* CoNiAgIr in Pmm2, on the lattice of CoNiAgCu: PBEsol (remark: without LO-TO splitting) highest-frequency Γ mode without LO–TO splitting 313 cm⁻¹